Simulation summary

[AM05] intermetallic MgIr₂Sn₂ (P4/nmm): energy relative to the P-3m1 structure = 203.4 meV/atom